| compound | system | theory | remark | thermodynamic energy threshold E_thr at 0 K [eV] |
|---|---|---|---|---|
| dissociative attachment of a free electron to SiHF (gas phase, products SiH⁻ and F) | - | CCSD(T)//ωB97X-D3(BJ) | not checked against measurements | 4.91 |
| gas-phase dissociative electron attachment e⁻ + SiMe2(NC4H8) → SiMe2⁻ + NC4H8 | ligand: pyrrolidino | PBE0-D3(BJ)//ωB97X-D3(BJ) | not checked against measurements | 2.38 |
| ion-pair production in the gas phase (e + GaFCl₂ → GaFCl⁺ + Cl⁻ + e) | - | PBE0-D3(BJ)//ωB97X-D3(BJ) | not checked against measurements | 9.21 |
| gas-phase reaction e + GaCl(PH₃) → PH₃⁺ + GaCl + 2e | - | r2SCAN-D4//ωB97X-D3(BJ) | not checked against measurements | 9.83 |
| gas-phase dissociative electron attachment e⁻ + SnCp(OH) → Sn(OH) + Cp⁻ | - | PBE0-D3(BJ)//ωB97X-D3(BJ) | not checked against measurements | 0.93 |
| reaction As₂H₄(g) + e⁻ → AsH₂AsH(g) + H⁻(g) | parent molecule: diarsane | r2SCAN-D4//ωB97X-D3(BJ) | not checked against measurements | 2.29 |
| gas-phase dissociative ionization e⁻ + MoO(NMe2)2 → MoO(NMe2) + NMe2⁺ + 2 e⁻ | - | B2GP-PLYP-D3(BJ)//ωB97X-D3(BJ) | not checked against measurements; a ground state's spin is unsure; the ion is taken intact, though it has a lower isomer | 12.31 |
| the gas-phase dissociative electron attachment e⁻ + PF2Br → PFBr⁻ + F | - | r2SCAN-D4//ωB97X-D3(BJ) | not checked against measurements | 4.01 |
| the gas-phase dissociative electron attachment e⁻ + CH2FCH=CH2 → C2H3 + CH2F⁻ | parent molecule: 3-fluoropropene | CCSD(T)//ωB97X-D3(BJ) | not checked against measurements | 4.12 |
| the gas-phase ion-pair formation e⁻ + SiMe3(acac) → SiMe3⁺ + acac⁻ + e⁻ | acac: acetylacetonato | ωB97M-V//ωB97X-D3(BJ) | not checked against measurements | 7.62 |
| gas-phase dissociative electron attachment e⁻ + GeCl3(dmae) → GeCl3⁻ + dmae | dmae: 2-dimethylaminoethoxo | r2SCAN-D4//ωB97X-D3(BJ) | not checked against measurements | -0.39 |
| ion-pair production in the gas phase (e + SnF₂(OH)₂ → SnF(OH)₂⁺ + F⁻ + e) | - | B2GP-PLYP-D3(BJ)//ωB97X-D3(BJ) | not checked against measurements | 10.01 |
| gas-phase dissociative electron attachment e⁻ + Ag(MeCp) → Ag + MeCp⁻ | - | B2GP-PLYP-D3(BJ)//ωB97X-D3(BJ) | not checked against measurements | -0.13 |
| gas-phase dipolar dissociation e⁻ + PdH → Pd⁺ + H⁻ + e⁻ | - | B2GP-PLYP-D3(BJ)//ωB97X-D3(BJ) | not checked against measurements; includes a large, rough spin-orbit shift | 9.95 |
| gas-phase EI fragmentation pathway Co(CO)₂(NO)(OH₂) + e⁻ → [Co(CO)₂(OH₂)]⁺ + NO + 2e⁻ | - | PBE0-D3(BJ)//ωB97X-D3(BJ) | not checked against measurements | 7.96 |
| gas-phase dissociative ionization e⁻ + Mo(NtBu)2Br2 → Mo(NtBu)Br2 + NtBu⁺ (rearranged) + 2 e⁻ | - | PBE0-D3(BJ)//ωB97X-D3(BJ) | not checked against measurements; the double hybrid and the other functionals disagree | 10.22 |
| the gas-phase dissociative ionization e⁻ + SiH(OEt)2 → SiH(OEt)⁺ + OEt + 2 e⁻ | - | B2GP-PLYP-D3(BJ)//ωB97X-D3(BJ) | not checked against measurements; a structure keeps a stray imaginary mode | 11.52 |
| gas-phase ion-pair formation e⁻ + CoCl2(py) → CoCl2⁻ + pyridine⁺ + e⁻ | py: pyridine | B2GP-PLYP-D3(BJ)//ωB97X-D3(BJ) | not checked against measurements; spin-contaminated | 7.81 |
| gas-phase dissociative ionization e⁻ + InBr3(OMe2) → InBr2(OMe2)⁺ + Br + 2 e⁻ | - | PBE0-D3(BJ)//ωB97X-D3(BJ) | not checked against measurements | 10.15 |
| dissociative ionization of gaseous AsHCl₂ into AsCl₂ + H⁺ + 2 e⁻ by electron impact | - | ωB97M-V//ωB97X-D3(BJ) | not checked against measurements | 16.19 |
| gas-phase dissociative ionization e⁻ + MoMeCl → MoMe + Cl⁺ + 2 e⁻ | - | r2SCAN-D4//ωB97X-D3(BJ) | not checked against measurements | 17.08 |
| the gas-phase dissociative electron attachment e⁻ + Ge(vinyl) → Ge + C2H3⁻ | - | B2GP-PLYP-D3(BJ)//ωB97X-D3(BJ) | not checked against measurements; an atom's spin-orbit lowering may be too small | 2.46 |
| the gas-phase dissociative electron attachment e⁻ + GaF3(thf) → GaF2(thf) + F⁻ | thf: tetrahydrofuran | B2GP-PLYP-D3(BJ)//ωB97X-D3(BJ) | not checked against measurements | 2.28 |
| gas-phase ion-pair formation e⁻ + GeCl3(OtBu) → GeCl3⁻ + OtBu⁺ (rearranged) + e⁻ | - | PBE0-D3(BJ)//ωB97X-D3(BJ) | not checked against measurements | 5.66 |
| gas-phase dissociative electron attachment e⁻ + As(iPr)Cl2 → AsCl2 + iPr⁻ | - | B2GP-PLYP-D3(BJ)//ωB97X-D3(BJ) | not checked against measurements | 2.85 |
| ionizing collision of an electron with a free PS molecule yielding P + S⁺ + 2e | - | B2GP-PLYP-D3(BJ)//ωB97X-D3(BJ) | not checked against measurements | 14.65 |
| ion-pair production in the gas phase (e + SeCl₄ → SeCl₃⁺ + Cl⁻ + e) | - | CCSD(T)//ωB97X-D3(BJ) | not checked against measurements | 6.34 |
| ion-pair production in the gas phase (e + ReO₂Br → ReO₂⁺ + Br⁻ + e) | - | ωB97M-V//ωB97X-D3(BJ) | not checked against measurements; a ground state's spin is unsure | 10.18 |
| the gas-phase ion-pair formation e⁻ + Ge(O)Me2 → GeMe2⁺ + O⁻ + e⁻ | - | B2GP-PLYP-D3(BJ)//ωB97X-D3(BJ) | not checked against measurements | 11.27 |
| gas-phase dissociative ionization e⁻ + HfCl(OMe)2 → HfCl(OMe)⁺ + OCH3 + 2 e⁻ | - | PBE0-D3(BJ)//ωB97X-D3(BJ) | not checked against measurements | 11.70 |
| gas-phase dissociative electron attachment e⁻ + ZnCl(NMe2) → ZnCl + NMe2⁻ | - | r2SCAN-D4//ωB97X-D3(BJ) | not checked against measurements | 2.21 |
| gas-phase ion-pair formation e⁻ + IrMe(CO)2 → IrMe(CO)⁻ + CO⁺ + e⁻ | - | ωB97M-V//ωB97X-D3(BJ) | not checked against measurements | 13.94 |